DFT results

## tetragonal AlCo$_3$V$_2$ [P4/mmm, No. 123]
PET-OMat-S (machine-learned potential) results
elastic constant C44: 111.9 GPa
Poisson's ratio (Hill average): 0.283
longitudinal speed of sound in a polycrystal: 6.566 km/s
transverse speed of sound in a polycrystal: 3.612 km/s
elastic Debye temperature: 523.0 K

## CaCoCu2 [R3m]
PET-OMat-S (machine-learned potential) results
elastic constant C44: 14.07 GPa
Poisson's ratio (Hill average): 0.296
longitudinal speed of sound in a polycrystal: 4.443 km/s
transverse speed of sound in a polycrystal: 2.392 km/s
elastic Debye temperature: 304.6 K

## Pb6ZnTe7 [I4/mmm]
MACE-MPA-0 (machine-learned potential) results
elastic constant C44: 8.70 GPa
Poisson's ratio (Hill average): 0.257
longitudinal speed of sound in a polycrystal: 2.613 km/s
transverse speed of sound in a polycrystal: 1.495 km/s
elastic Debye temperature: 152.2 K

## tetragonal CuIn$_3$Y [I4mm, No. 107]
PET-MAD-S 1.6 (machine-learned potential) results
elastic constant C44: 21.09 GPa
Poisson's ratio (Hill average): 0.337
longitudinal speed of sound in a polycrystal: 3.821 km/s
transverse speed of sound in a polycrystal: 1.895 km/s
elastic Debye temperature: 224.2 K

## cubic PdScSn [F$\bar{4}$3m, No. 216]
rev-vdW-DF2 results
elastic constant C44: 30.17 GPa
Poisson's ratio (Hill average): 0.354
longitudinal speed of sound in a polycrystal: 4.523 km/s
transverse speed of sound in a polycrystal: 2.153 km/s
elastic Debye temperature: 259.2 K

## rhombohedral Al$_4$CdSb$_4$Se [R3m, No. 160]
SevenNet-l3i5 (machine-learned potential) results
elastic constant C44: 14.30 GPa
Poisson's ratio (Hill average): 0.337
longitudinal speed of sound in a polycrystal: 3.900 km/s
transverse speed of sound in a polycrystal: 1.932 km/s
elastic Debye temperature: 207.3 K

## tetragonal Se$_4$SnZn$_2$ [P$\bar{4}$2m, No. 111]
PET-MAD-S 1.6 (machine-learned potential) results
elastic constant C44: 35.86 GPa
Poisson's ratio (Hill average): 0.255
longitudinal speed of sound in a polycrystal: 3.778 km/s
transverse speed of sound in a polycrystal: 2.167 km/s
elastic Debye temperature: 243.1 K

## tetragonal C$_3$Nb$_2$Ti$_2$ [I4/mmm, No. 139]
PET-OMat-S (machine-learned potential) results
elastic constant C44: 112.5 GPa
Poisson's ratio (Hill average): 0.248
longitudinal speed of sound in a polycrystal: 7.940 km/s
transverse speed of sound in a polycrystal: 4.595 km/s
elastic Debye temperature: 656.3 K